{"compound": "Ir3Co", "space_group": "P-6m2", "system": "(11-20) surface, 4.0 Å film", "method": "MACE-MPA-0 (machine-learned potential)", "surface energy [J/m²]": 2.61}
{"compound": "Mo5Ta3", "space_group": "I4mm", "system": "(100) surface, 6.7 Å slab", "method": "r2SCAN meta-GGA", "surface energy [J/m²]": 3.08}
{"compound": "TlAsF6", "space_group": "R-3", "system": "(11-20) surface, 11.3 Å slab", "method": "PET-MAD-S 1.6 (machine-learned potential)", "surface energy [J/m²]": 0.13}
{"compound": "SrZnO2", "space_group": "Pnma", "system": "(100) surface, 5.8 Å film", "method": "HSE06 hybrid DFT", "remark": "doubtful: the cells may differ in a second way, such as a distortion that only some of them made, so their differences needn't come from the stated change", "surface energy [J/m²]": 0.98}
{"compound": "PdRh2La2", "space_group": "Immm", "system": "(100) surface, 6.9 Å slab", "method": "r2SCAN meta-GGA", "surface energy [J/m²]": 1.22}
{"compound": "Au4Y", "space_group": "C2/m", "system": "(110) surface, 10.6 Å slab", "method": "HISS", "remark": "doubtful: it includes the strain energy of another functional's geometry", "surface energy [J/m²]": 1.34}
{"compound": "ordered Zr0.5Ti0.5C", "space_group": "R-3m", "system": "(11-20) surface, 4.8 Å slab", "method": "DFT (PBEsol)", "surface energy [J/m²]": 3.65}
{"compound": "Ag2SiS3", "space_group": "Cmc21", "system": "(100) surface, 17.1 Å film", "method": "HSE12s", "remark": "doubtful: it includes the strain energy of another functional's geometry", "surface energy [J/m²]": 0.13}
{"compound": "NiPdP", "space_group": "P4/nmm", "system": "(100) surface, 10.7 Å slab", "method": "HSE06 hybrid DFT", "remark": "doubtful: it includes the strain energy of another functional's geometry", "surface energy [J/m²]": 0.72}
{"compound": "PdCoFeMn", "space_group": "P4mm", "system": "(110) surface, 3.8 Å slab", "method": "DFT (PBEsol)", "surface energy [J/m²]": 2.17}
{"compound": "CrHf2N3", "space_group": "Immm", "system": "(010) surface, 8.9 Å slab", "method": "DFT (PBEsol)", "surface energy [J/m²]": 1.35}
{"compound": "Al8Cu2Co3", "space_group": "Cmmm", "system": "(110) surface, 13.1 Å slab", "method": "r2SCAN+rVV10", "surface energy [J/m²]": 1.73}